When the reaction Cu(hfac)2* → Cu(hfac)* + hfac* on Al-terminated θ-CuAl2(001) precovered with 1.6 CH3CH(CH2)CH3 per nm² (1.83 nm² cell, hfac: hexafluoroacetylacetonate) is calculated with RPBE//rev-vdW-DF2 (remark: the surface itself rearranges; an adsorbed state may be short-lived; it may split as it lands; the layer has a lower arrangement that the search missed; the saddle has no imaginary mode on a rigid slab; the top lies below the separated reactants or products), the activation barrier from the adsorbed reactant is -0.02 eV.
We ran HSE06 on Ca on Ga's site next to Ca on Ga's site in wurtzite GaN [P63mc] (charge -1, spin 1/2, about Cs symmetry, nucleus: Ga with 4 N at 1.93 to 1.95 Å, 4.66 Å from the atom with the most spin, mean of 2 alike) (remark: the isotropic part lacks core polarization) and found that its principal ⁶⁹Ga hyperfine value (smallest in size) is 1.62 MHz, its principal ⁶⁹Ga hyperfine value (middle in size) is -4.46 MHz and its principal ⁶⁹Ga hyperfine value (largest in size) is -4.61 MHz.
When an In atom (bonded to 4 O; 3.60 Å from the defect) at an O vacancy with one H 3.6 Å away (charge -1; as H on metal; the missing O was bonded to 4 Zn; the metals nearest to the vacant site are Zn at 1.6 Å, In at 1.6 Å, Zn at 1.9 Å, Zn at 3.3 Å and Zn at 3.5 Å) in a-InGaZnO (In:Ga:Zn = 1:3:6) is calculated with r2SCAN (remark: such values missed their lab check, which had only other elements; a learned potential made the glass; metals trap two of the electrons, and in HSE06 such forms are almost never as stable as charge +1; the sign means little, as η is near 1), the quadrupole coupling C_Q of ¹¹⁵In is 254 MHz and the field-gradient asymmetry η is 0.92.
We ran r²SCAN+rVV10 on rev-vdW-DF2 geometries on an ordered monolayer of the thiol C12H23F3S (R-SH → RS* + ½ H2, R = 12,12,12-trifluorododecyl) on Ag(111) (clean surface) (4.63 molecules per square nanometre, with 1 in the computational cell) (remark: not checked against measurements) and found that its work function of the uncoated surface is 4.53 eV.
When the reaction Zr(OH)* + F* + H2O(g) → Zr(OH)2* + HF(g) at a top Zr atom (originally bonded to 6 F) on β-ZrF4(100) surface (surface area of 1.54 nm² per cell) is calculated with ωB97M-V//r²SCAN+rVV10 (remark: not checked against measurements), the reaction energy of the ligand's uptake is 0.27 eV.
When the Sn_{Ga}–Va_{Ga} complex in ZnGaInO4 [P2/m] (ordered-cation model, N↑ − N↓ equivalent to 1 μB at q = -1 and 0 μB at q = -2) is calculated with HSE06 + one-dimensional multiphonon theory (remark: one charge is never the lowest (negative U); the carrier changes its orbital on the way; from an extrapolated curve; near or past the s-wave limit, so it only shows fast capture; such values missed their lab check badly, and real capture can be far faster), the direct multiphonon capture cross-section at 300 K (hole capture at charge -2) is 5.9e-14 cm², the direct multiphonon capture cross-section at 150 K (hole capture at charge -2) is 7.1e-14 cm², the direct multiphonon capture cross-section at 450 K (hole capture at charge -2) is 6e-14 cm², the direct multiphonon capture coefficient at 300 K (hole capture at charge -2) is 4.8e-07 cm³/s and the activation energy of the capture cross-section near 300 K (hole capture at charge -2) is 0.00 eV.
When an O atom (bonded to 3 In and 1 Zn; 2.82 Å from the defect) at an O vacancy with one H 4.2 Å away (charge -1; as H on metal; the missing O was bonded to 1 In and 2 Ga; the metals nearest to the vacant site are Zn at 1.7 Å, In at 1.8 Å, In at 2.3 Å, In at 2.4 Å and Ga at 3.5 Å) in amorphous In-Ga-Zn oxide (In:Ga:Zn = 4:1:1) is calculated with r2SCAN (remark: not checked against measurements; a learned potential made the glass; metals trap two of the electrons, and in HSE06 such forms are almost never as stable as charge +1; without the cell's charged background, about 0.2 eV higher per unit of positive charge; with the core hole its sign may differ), the initial-state O 1s binding-energy shift (relative to its element's mean in the defect-free film) is 0.20 eV and the initial-state O 1s binding-energy shift (relative to the same atom without the defect) is 0.17 eV.
We ran r²SCAN with half a core hole on an O atom (neighbours Ga at 1.88 Å (which has 4 O), Ga at 1.91 Å (4 O), Zn at 1.93 Å (3 O); 2.98 Å from the defect) at an O vacancy (charge +2; the missing O was bonded to 2 Ga and 1 Zn; nearest metals Zn at 2.6 Å, Zn at 3.0 Å, Ga at 3.1 Å, Ga at 3.2 Å and Ga at 3.6 Å) in amorphous Ga-Zn oxide (Ga:Zn = 2:1) (remark: such values missed their lab check; a learned potential made the glass) and found that its shift of the onset of the O K-edge absorption (relative to the same atom without the defect) is 0.32 eV and its shift of the centroid of the O K-edge absorption (relative to the same atom without the defect) is -0.01 eV.
When (001)-oriented polar orthorhombic Hf0.5Zr0.5O2 (space group Pca2_1) between short-circuited tantalum-terminated TaN(111) electrodes (8 cation planes thick, ordered alloy, rock-salt TaN strained to fit the film, abrupt single-domain model, polarization counted from cubic fluorite, with 1/2 H added for each outermost cation at its top interface, polarized away from the top interface, planes counted from the interface that the polarization points away from) is calculated with r²SCAN+rVV10 (remark: not checked against measurements), the mean cation Bader charge in cation plane 1 is 2.41 e, the mean cation Bader charge in cation plane 2 is 2.66 e, the mean cation Bader charge in cation plane 3 is 2.67 e, the mean cation Bader charge in cation plane 4 is 2.67 e, the mean cation Bader charge in cation plane 5 is 2.67 e and the mean cation Bader charge in cation plane 6 is 2.67 e.
We ran detailed balance with unit sticking on r²SCAN+rVV10//rev-vdW-DF2 on CH3C(CH2)NH2 adsorbed on Co/Si-terminated CoSi2(110) (remark: the same calculation in rev-vdW-DF2 missed its lab check on binding energies) and found that its log10 of the desorption rate constant in s⁻¹ (200 °C) is -0.6, its log10 of the desorption rate constant in s⁻¹ (300 °C) is 2.8 and its log10 of the desorption rate constant in s⁻¹ (400 °C) is 5.1.
We ran ωB97M-V/C-PCM//B3LYP-D4 on OH⁻-mediated Si–O bond scission in the SiO2 model cluster SiF3-OSi(OH)3 in water (1 additional explicit water molecule(s), 1 M etchant, competing associative route other than the lowest path found) (remark: this method missed its lab check; with so few waters the barrier may be far off) and found that its Gibbs energy barrier at 25 °C (largest rise from the reactants or any minimum reached first) is 96.7 kJ/mol.
We ran r2SCAN on BeO in the flat-layer P6_3/mmc-type hexagonal structure (planarity imposed), 8.33% of cation sites occupied by Mg (stress-free, Be44Mg4O48 SQS supercell, one configuration) (remark: not checked against measurements) and found that its energy relative to the wurtzite phase is 252.1 meV per formula unit.
We ran r²SCAN+rVV10 on one N2 molecule in amorphous Zr2Al2O7 (at one cell's bottleneck, centred 1.51 Å from the nearest atom of the undisturbed glass, closest contact N to O 2.17 Å, at the transition state) (remark: a learned potential made the glass; bonds of the glass change; for the intact gas, which may also react with the glass; the gas is partly an ion, which semilocal DFT favours; a lower path may be missing) and found that its harmonic wavenumber of the guest with the glass held still (highest mode) is 2300 cm-1, its harmonic wavenumber of the guest with the glass held still (2nd highest mode) is 470 cm-1, its harmonic wavenumber of the guest with the glass held still (3rd highest mode) is 410 cm-1, its harmonic wavenumber of the guest with the glass held still (4th highest mode) is 370 cm-1 and its harmonic wavenumber of the guest with the glass held still (5th highest mode) is 340 cm-1.
We ran ωB97X-D3(BJ) on the initial complex formed between Ta(CH3O)2(NH2)3 and NH3 in the gas phase before protolytic cleavage to Ta(CH3O)(NH2)4 and CH3OH (2S+1 = 1) and found that its entropy at 298 K and 1 bar relative to the separated reactants is -144.1 J/(mol K) and its total Hirshfeld charge on the first reactant's atoms is -0.24 e.
When the aqueous cleavage of the Zn-O bond of Zn(OH)(H2O)2-OZn(OH)(H2O)2 (a cluster model of an oxide of In, Ga, Zn or Sn, such as IGZO or ITO) by water (helped by NH3) (reactants plus 3 explicit H2O, etchant conc. 1 M, hydrolysis route) is calculated with LC-ωPBE-D3(BJ)/SMD//B3LYP-D4 (remark: this method missed its lab check; the metal has fewer neighbors than in many solids, so may react far more easily than its film; the metal may hold too few waters; ωB97M-V's barriers on metals are below measured ones; forms with a further bridge, which can be much lower, were left out), the log10 of the Eyring rate per bond in s⁻¹ (25 °C, 1 mol/L of etchant) is 1.4.
When the reaction Cu(hfac)(vtms)* + O* → Cu(vtms)* + CF3C(O)2CHC(CF3)O* on Cu(111) (hfac: hexafluoroacetylacetonate, vtms: vinyltrimethylsilane, SiC5H12) is calculated with RPBE//rev-vdW-DF2 (remark: this method puts whole depositions too far uphill), the reaction energy (each species adsorbed separately) is 0.40 eV.
When the band of the umbrella of CH3 bonded to three Mo (mixed with the antisymmetric deformation of CH3 bonded to three Mo; one mode per cell) at the reacting site after the step InMe3 → InMe2* + Me* on bare Mo(110) (1.1 nm² cell) is calculated with r²SCAN+rVV10 (remark: not checked against measurements; the product may have lower forms), the infrared intensity (per cell, field normal to the surface) is 9.6 km/mol.
We ran r²SCAN+rVV10 on a C atom (bonded to 3 H and C) of intact adsorbed BuPO3H2 on hydroxylated anatase TiO2(001) slab with 4.7 terminally bound OH per nm² of surface (0.78 nm⁻² coverage) (remark: the real surface's full reconstruction is left out) and found that its bond length C-H is 1.09 Å, its bond length C-C is 1.52 Å and its height above the adsorbate-free surface's top heavy atom is 2.8 Å.
We ran r²SCAN+rVV10 on a capacitor at V = 0 (film: wurtzite Al0.67Sc0.33N (0001), both electrodes: TiN (111) with Ti termination) (8-cation-plane film with zigzag chains of the minority cation, rock-salt TiN strained to the film lattice, abrupt single-domain model, top interface with Ru substituted for the electrode's first-plane metal, P directed away from it) (remark: the same calculation in HSE06 missed its lab check; the electrode is strained by up to 5.6%; an electrode reconstructed) and found that its electron barrier (interface that the polarization points away from) is 1.70 eV, its electron barrier (interface that the polarization points toward) is 1.66 eV, its hole barrier (interface that the polarization points away from) is 1.63 eV and its hole barrier (interface that the polarization points toward) is 1.66 eV.
When Ir(acac)(CO)2_ad → Ir(CH3C(O)CC(CH3)O)(CO)2_ad + H_ad on iridium (211) bearing 4.4 preadsorbed Al per nm² (1.82 nm² cell, acac: acetylacetonate) is calculated with harmonic transition-state theory on r²SCAN+rVV10//rev-vdW-DF2 (remark: the same calculation in rev-vdW-DF2 missed its lab check on clean surfaces' barriers; only an estimate, as no saddle converged; may be too fast, as any rise to the separated fragments isn't counted), the log10 of the reaction probability per collision from the gas (300 °C) is 0.0.
We ran rev-vdW-DF2//r²SCAN+rVV10 on atomic N adsorbed on β-Si3N4(0001) with 6.0 Cl and 6.0 NH per nm² (coverage 0.67 per nm², reacted: NCl (with Cl from the surface, on Si)) (remark: not checked against measurements; other products may be lower) and found that its reactive adsorption energy from the gas (negative if exothermic) is -2.05 eV.
When interstitial Cu in Pb2ZrTiO6 [R3m] is calculated with HSE06 (remark: a lower state may be missing; this method missed its lab check on levels), the zero phonon line (hole capture at charge +1) is 1.96 eV, the relaxation energy (hole capture at charge +1) is 1.22 eV, the mean phonon energy (hole capture at charge +1) is 48 meV, the classical barrier to nonradiative capture (hole capture at charge +1) is 0.11 eV, the emission peak if radiative (hole capture at charge +1) is 0.75 eV and the emission width at 300 K (hole capture at charge +1) is 0.67 eV.
We ran PBEsol on Cu substituting for Si at the coincidence interface of tetragonal MoSi2(110) with N-terminated TiN(111) (A = 0.71 nm² per solute, coincidence lattice of 4:9 surface meshes, azimuthal rotation 0.1°, TiN strained by 0.9% and 0.6%) (remark: the same calculation in r2SCAN missed its lab check; an idealized interface, with no sites tried inside the TiN; the fracture surfaces are metastable) and found that its Rice-Wang change in the work of separation per solute atom (negative if embrittling) (solute on the MoSi2 fracture surface) is -0.81 eV.
We ran r²SCAN+rVV10 on rescaled rev-vdW-DF2 geometries on an interstitial boron impurity just beneath the (100) face of rhodium (B: 1.7 at./nm², strongest-binding site ≤ 2.15 Å deep) (remark: the same calculation in rev-vdW-DF2 missed its lab check on pure metals) and found that its absorption energy (B taken from gaseous BH3 minus 3/2 H2, negative if exothermic) is -1.25 eV and its energy relative to B on the surface is 1.22 eV.
When an O atom (bonded to 1 In and 2 Ga; 2.88 Å from the defect) at an O vacancy (charge +2; the missing O was bonded to 1 In, 1 Ga and 1 Zn; nearest metals Zn at 1.7 Å, Ga at 1.9 Å, In at 2.3 Å, Ga at 3.5 Å and Ga at 3.8 Å) in a-InGaZnO (In:Ga:Zn = 2:3:1) is calculated with HSE06 on r²SCAN geometries (remark: such values missed their lab check; a learned potential made the glass), the quadrupole coupling C_Q of ¹⁷O is 5.31 MHz.
When AlClI3 adsorbed on Al/Cu-terminated η2-CuAl(001) (axes b < c < a) is calculated with r²SCAN+rVV10//rev-vdW-DF2 (remark: the same calculation in rev-vdW-DF2 missed its lab check), the formation energy (against Al(s), HCl(g), HI(g) and H2(g)) is -7.22 eV.
We ran PBEsol on H interstitial diffusion within the plane of the Σ5 (310)[001] symmetric tilt GB in CsCl-type RuAl (remark: not checked against measurements) and found that its segregation energy from the same defect in bulk RuAl (negative if bound) is -0.51 eV.
We ran binary-encounter-Bethe (BEB) theory on G0W0 levels//ωB97X-D3(BJ) on gaseous SbOBr2 (name: dibromooxoantimony) (remark: not checked against measurements) and found that its total electron-impact ionization cross section at 12 eV is 0.580 Å², its total electron-impact ionization cross section at 15 eV is 2.82 Å², its total electron-impact ionization cross section at 20 eV is 6.31 Å², its total electron-impact ionization cross section at 30 eV is 10.6 Å², its total electron-impact ionization cross section at 50 eV is 13.7 Å² and its total electron-impact ionization cross section at 70 eV is 14.0 Å².
When the Ca_{Al}–Zr_{Al} complex in α-Al2O3 (charge +2, spin 1, about C1 symmetry, nucleus: Al with 6 O at 1.79 to 2.16 Å, 2.16 Å from the atom with the most spin) is calculated with HSE06, the quadrupole coupling eQVzz/h of ²⁷Al is -7.08 MHz, the field-gradient asymmetry η is 0.87, the net spin on the atom (in its Voronoi cell) is -0.007 electrons, the net s spin on the atom (in its PAW sphere) is -0.003 electrons, the net p spin on the atom (in its PAW sphere) is -0.004 electrons and the net d spin on the atom (in its PAW sphere) is -0.001 electrons.
We ran B2GP-PLYP-D3(BJ)//ωB97X-D3(BJ) on the gas-phase dissociative ionization e⁻ + W(CO)5(NMe3) → W(CO)5⁺ + NMe3 + 2 e⁻ (remark: not checked against measurements) and found that its thermochemical threshold energy at 0 K is 10.16 eV.
When N on O's site in ZrSiO4 [I41/amd] (net spin 1 μB at charge +4 and 2 μB at charge +3) is calculated with r2SCAN (remark: it has rearranged away from the named sites; the same atoms are lower as another defect; one charge is never the lowest (negative U); one vibration describes it poorly; from an extrapolated curve; such values missed their lab check), the Huang Rhys factor (charge +4, from the geometry of charge +3) is 54.
When a Zn atom (bonded to 4 O; 2.85 Å from the defect) at an O vacancy holding two H (charge +2; as one H on metal and a hydroxyl; the missing O was bonded to 1 Ga and 3 Zn; nearest metals Zn at 1.8 Å, Zn at 1.9 Å, Ga at 2.2 Å, Zn at 2.9 Å and Ga at 3.3 Å) in a-InGaZnO (In:Ga:Zn = 1:3:2) is calculated with r2SCAN (remark: such values missed their lab check; a learned potential made the glass), the quadrupole coupling C_Q of ⁶⁷Zn is 35.1 MHz and the field-gradient asymmetry η is 0.83.